DFT results

compound  symmetry  method  result
CoAsTe  Pbca  r2SCAN shifted to the HSE06 gap  theoretical optical absorption onset relative to E_g 0.22 eV; direct absorption onset at α = 10 μm⁻¹ 1.54 eV; direct absorption coefficient at 589 nm 44 per μm; ideal solar cell efficiency for a 0.5 μm thick absorber with direct absorption only 16.2 %
Li2PbSiSe4  Cm  r2SCAN shifted to the HSE06 gap+SOC  theoretical optical absorption onset relative to E_g 0.06 eV; direct absorption onset at α = 10 μm⁻¹ 2.31 eV; direct absorption coefficient at 589 nm 6.1 per μm; ideal solar cell efficiency for a 0.5 μm thick absorber with direct absorption only 26.0 %
FrRb3Na2Bi2  P3m1  r2SCAN+rVV10 shifted to the HSE06 gap  theoretical optical absorption onset relative to E_g 0.26 eV; direct absorption onset at α = 10 μm⁻¹ 1.72 eV; direct absorption coefficient at 589 nm 29 per μm; ideal solar cell efficiency for a 0.5 μm thick absorber with direct absorption only 5.7 %
AcPtI  P-3m1  r2SCAN+rVV10 shifted to the HSE06 gap  theoretical optical absorption onset relative to E_g 0.22 eV; direct absorption onset at α = 10 μm⁻¹ 1.21 eV; direct absorption coefficient at 589 nm 35 per μm; ideal solar cell efficiency for a 0.5 μm thick absorber with direct absorption only 25.0 %
LaCuNb2O7Cl  P4/mmm  r2SCAN shifted to the HSE06 gap  theoretical optical absorption onset relative to E_g 0.07 eV; direct absorption onset at α = 10 μm⁻¹ 2.83 eV; direct absorption coefficient at 589 nm 0.00 per μm; ideal solar cell efficiency for a 0.5 μm thick absorber with direct absorption only 10.3 %
BaCaAg2Sb2  P-3m1  r2SCAN+rVV10 shifted to the HSE06 gap  theoretical optical absorption onset relative to E_g 0.81 eV; direct absorption onset at α = 10 μm⁻¹ 1.76 eV; direct absorption coefficient at 589 nm 26 per μm; ideal solar cell efficiency for a 0.5 μm thick absorber with direct absorption only 3.5 %
C10H6N2S2  C2/c  r2SCAN+rVV10 shifted to the HSE06 gap  theoretical optical absorption onset relative to E_g 0.68 eV; direct absorption onset at α = 10 μm⁻¹ 3.88 eV; direct absorption coefficient at 589 nm 0.00 per μm; ideal solar cell efficiency for a 0.5 μm thick absorber with direct absorption only 3.4 %
ordered CsSr0.5Ca0.5As  P-4m2  r2SCAN+rVV10 shifted to the HSE06 gap  theoretical optical absorption onset relative to E_g 0.36 eV; direct absorption onset at α = 10 μm⁻¹ 2.67 eV; direct absorption coefficient at 589 nm 0.00 per μm; ideal solar cell efficiency for a 0.5 μm thick absorber with direct absorption only 13.3 %
marcasite-type OsP2  Pnnm  r2SCAN shifted to the HSE06 gap  theoretical optical absorption onset relative to E_g 0.40 eV; direct absorption onset at α = 10 μm⁻¹ 2.31 eV; direct absorption coefficient at 589 nm 8.0 per μm; ideal solar cell efficiency for a 0.5 μm thick absorber with direct absorption only 19.4 %
SrCu2SiSe4  I222  r2SCAN shifted to the HSE06 gap  theoretical optical absorption onset relative to E_g 1.02 eV; direct absorption onset at α = 10 μm⁻¹ 3.07 eV; direct absorption coefficient at 589 nm 0.68 per μm; ideal solar cell efficiency for a 0.5 μm thick absorber with direct absorption only 15.9 %
CuTcO4Br  P-1  r2SCAN shifted to the HSE06 gap  theoretical optical absorption onset relative to E_g 0.10 eV; direct absorption onset at α = 10 μm⁻¹ 2.09 eV; ideal solar cell efficiency for a 0.5 μm thick absorber with direct absorption only 19.9 %
FeMo2Se4  P-1  r2SCAN shifted to the HSE06 gap  theoretical optical absorption onset relative to E_g 0.01 eV; direct absorption onset at α = 10 μm⁻¹ 1.46 eV; direct absorption coefficient at 589 nm 29 per μm; ideal solar cell efficiency for a 0.5 μm thick absorber with direct absorption only 30.9 %